[r2SCAN] orthorhombic Mg3Cu3Ga8 (Immm, #71): shear modulus G = 37 GPa, modulus of elasticity = 95 GPa
[r2SCAN] hexagonal Hf2BBi (P63/mmc, #194), interstitial nitrogen atom: binding energy for single-N insertion = 0.96 eV, V(host + one N atom) − V(host) = 8.9 Å^3, change in total cell magnetisation on addition of one nitrogen atom = 0.00 Bohr magnetons
[r2SCAN] orthorhombic Nb4O5 (Cmmm, #65): mass per unit volume = 6.76 g cm⁻³, energy relative to competing phases = 32 meV/atom, cohesive energy (E_coh) = 6.83 eV per atom, N(EF) = 0.24 per eV per atom
[HSE06 without dispersion (on r2SCAN+rVV10's structures)] rhombohedral Y2SnI2 (R-3m, #166), scheme: MBD-FI, parts: layers: E_exf (HSE06, no dispersion) = -1.2 meV Å⁻²
[r2SCAN] monoclinic Pd16B3 (310) surface (C2/c, #15): workfunction = 4.72 eV
[r2SCAN] CeNiB4 (I4/mmm), (111) surface (remark: on (111), S next to Ce and Ni, H to B, Ce and Ni): r2SCAN energy of H2S fragments coadsorbed on neighboring sites = -1.96 eV
[r2SCAN+rVV10] rhombohedral Cs2Pd2Sb (R-3m, #166): mass per unit volume = 4.81 g cm⁻³, energy relative to competing phases = 65 meV/atom, cohesive energy (E_coh) = 3.02 eV per atom, N(EF) = 0.75 per eV per atom
[r2SCAN] tetragonal TiRh4CdIn2 (I4/mmm, #139): mass per unit volume = 10.47 g cm⁻³, energy relative to competing phases = 62 meV/atom, cohesive energy (E_coh) = 4.58 eV per atom, N(EF) = 0.48 per eV per atom
[HSE06] rhombohedral BiAlO3: minimum direct CB1–CB2 splitting near the CBM (HSE06, up to 5 eV) = 1.07 eV
[the study of a defect (r2SCAN+rVV10, against HSE06's band edges)] orthorhombic Bi2Se3 (Pnma), Cr on Bi's site: E_form (mid-gap Fermi level, growth conditions favoring the defect) = 1.00 eV, defect formation energy at mid-gap on the lowest-energy site under the most favorable growth conditions = 1.00 eV
[r2SCAN+rVV10] RbYZnS3 (Cmcm): donor level depth EC − ED (hydrogenic model) = 164.03 meV, donor Bohr radius = 4.9 Å, static permittivity εs in the screened Coulomb potential of a point charge = 9.6
[r2SCAN+rVV10] rhombohedral MoPd4 (0001) surface (R-3m, #166): surface formation energy = 1.72 J/m²
[r2SCAN] CuAl7Ru8O32 (P-1) (remark: the magnetic order is undecided): magnetic moment per atom = 0.00 μB per atom
[derived from a search for surface states (r2SCAN)] orthorhombic RaTi2O5 (Pnma, #62): semi-local surface gap normalised to the bulk value, Eg,surf/Eg,bulk = 99 %
[r2SCAN] trigonal strontium zinc niobate (P-3m1, #164): enthalpy of formation = -3.00 eV per atom
[the study of adsorption in HSE06 (starting from r2SCAN+rVV10's structures)] tetragonal Cs5P2I (102) surface (I4/mcm, #140): ΔE_ads(CO) at the HSE06 level = -1.12 eV
[r2SCAN] MnCo5Ga4 (P4/mmm): majority-minus-minority spin polarisation of the current = 3 %, lowest intraband plasma frequency over all polarization directions = 2.31 eV, plasma frequency maximized over polarization directions = 4.50 eV, product of bulk resistivity and electron mean free path = 14.9 10⁻¹⁶ Ω m², minimum ρλ over the transport axes = 11.4 10⁻¹⁶ Ω m², resistivity–mean free path product along the least favorable axis = 40.1 10⁻¹⁶ Ω m²
[r2SCAN+D4] rhombohedral AlGeTe (0001) surface (R-3m, #166): valence band maximum below the vacuum level = 5.00 eV
[r2SCAN+rVV10] rhombohedral Ba2SeS (R-3m, #166): volume = 34.3 Å3/atom
[r2SCAN] hexagonal Ta16CdC8As7 (P-6m2, #187): magnetic moment per atom = 0.00 μB per atom
[r2SCAN] Zr6Ni2N (C2/m): calculated band-gap energy = 0.00 eV
[r2SCAN+rVV10] orthorhombic Ag2GeTe2S (Cmc21, #36): magnetic moment per atom = 0.00 μB per atom
[HSE06] orthorhombic LiAlZrO4 (Imma, #74): calculated smallest valence-to-conduction band separation at the same k-point = 5.48 eV
[r2SCAN] orthorhombic In4SeS5 (Imma, #74): mass per unit volume = 4.77 g cm⁻³, energy relative to competing phases = -2 meV/atom, cohesive energy (E_coh) = 3.45 eV per atom
[r2SCAN+rVV10] monoclinic CaY5Bi6 (C2/m, #12): elongation of the equilibrium crystal shape = 1, flatness of the Wulff construction = 1.004, mean surface energy of the equilibrium morphology = 0.67 J/m², E_form (5 nm NP) = -0.899 eV per atom, degree of sphericity of the equilibrium crystal habit = 0.81
[r2SCAN+U] Mn2As2O7 (C2/m): elongation of the equilibrium crystal shape = 1.165, flatness of the Wulff construction = 1.15, dominant facet family's share of the equilibrium crystal shape (ECS) area = 50 %, mean surface energy of the equilibrium morphology = 0.67 J/m², E_form (5 nm NP) = -1.681 eV per atom, degree of sphericity of the equilibrium crystal habit = 0.89
[r2SCAN] tetragonal ScHf4TaGe4 (210) surface (P4/m, #83): workfunction = 3.84 eV
[r2SCAN+U] cubic Li6MnCl8 (Fm-3m, #225): enthalpy of formation = -1.97 eV per atom
[r2SCAN] triclinic Ta7Nb8PtC16 (P-1, #2): compression modulus = 308 GPa
[LDA] CoSn3 (Cmce): magnetic moment per atom = 0.00 μB per atom
[r2SCAN] perovskite LuGaO3: compression modulus = 208 GPa
[the study of a defect in DD-RSH-CAM (with r2SCAN's lattice and size correction)] Bi4V2O11 (P21/c), Pt on Bi's site: defect acceptor level above the VBM (DD-RSH-CAM) = 2.13 eV, deepest defect level from the nearest band edge (DD-RSH-CAM) = 2.13 eV